At the GGA-PBE level, Pb3Sr [Pm-3m, No. 221] shows a mixing energy relative to Sr and Pb in the Fm-3m structure of -351.7 meV atom⁻¹.